Formula & Symmetry & Theory & Result \\
\hline
BaYCuFeO5 & P4mm & DFT (r2SCAN) & largest atomic moment 3.56 μB; magnetisation 0.00 T; lead of parallel spins over the best other order -153 meV per magnetic atom \\
triclinic iron chromium sulfide (FeCr$_{3}$S$_{6}$) & P-1 & DFT (r2SCAN) & formation energy -0.9 eV/atom \\